Simulation summary

| formula | system | method | remark | elastic modulus C11 [GPa] | elastic modulus C12 [GPa] | elastic modulus C13 [GPa] | elastic modulus C33 [GPa] | elastic modulus C44 [GPa] |
|---|---|---|---|---|---|---|---|---|
| wurtzite-structure Zn0.67Mg0.33O with 8.33% of its cation sites occupied by Be | σ = 0, monodomain, single SQS configuration, Zn28Mg16Be4O48 | r²SCAN+rVV10 | not checked against measurements | 215 | 124 | 110 | 202 | 47 |